(101)-oriented alpha-cristobalite SiO2 with 4.9 Q3 Si-OH surface sites per nm², band of the Si-O stretch of OH bonded to Si (mixed with the motion of the slab's own bonds; 2 modes per cell) at the reacting site after the step Hf-O-H* + SiCl4 → Hf-O-SiCl3* + HCl (earlier: HfCl4 binds at O-H and loses Cl as HCl, then H2O replaces the grafted group's Cl with OH, releasing HCl (three times)), 1.6 nm² cell / r2SCAN+rVV10 (remark: the product may have lower forms) / mean length of the stretching bonds: 1.616 Å / Cartesian force constant between the bond's two atoms (along the bond): 28.0 eV/Å² / share of the named motion in the band: 61 %
bare Si(100), with buckled dimers (p(2×2)), band of the N-C stretch of CH3 bonded to N (mixed with the rock of CH3 bonded to N; N-C stretch of CH2 bonded to C and N; the higher in wavenumber of 2 such; one mode per cell) at the reacting site after the step Hf(NEtMe)4 → Hf(NEtMe)3* + NEtMe*, 1.2 nm² cell / rev-vdW-DF2 (remark: the product may have lower forms) / mean length of the stretching bonds: 1.450 Å
β-Si3N4(0001) with 6.0 NH2 and 6.0 NH per nm², band of the symmetric N-H stretch of weakly hydrogen-bonded NH2 bonded to Si (7 modes per cell) at the reacting site before the step N-H* + MoF6 → N-MoF5* + HF, 1.5 nm² cell / rev-vdW-DF2 / mean length of the stretching bonds: 1.021 Å
α-Al2O3(0001) (hydroxylated, bridging OH: 15.3 nm⁻²), band of the antisymmetric Hf-Cl stretch of Cl bonded to Hf (one mode per cell) at the reacting site before the step O-H* + O-HfCl3* → (O)2HfCl2* + HCl (earlier: HfCl4 binds at O-H and loses Cl as HCl), 1.4 nm² cell / r2SCAN+rVV10 / mean length of the stretching bonds: 2.408 Å / Cartesian force constant between the bond's two atoms (along the bond): 9.0 eV/Å²
bare Co(0001), band of the Co-S stretch of S bonded to C and three Co (mixed with the motion of the slab's own bonds; one mode per cell) at the reacting site after the step EtSH → SEt* + H* (EtSH dissociates at a bond to H), 0.8 nm² cell / r2SCAN+rVV10 (remark: the product may have lower forms) / mean length of the stretching bonds: 2.189 Å / Cartesian force constant between the bond's two atoms (along the bond): 6.6 eV/Å² / share of the named motion in the band: 66 %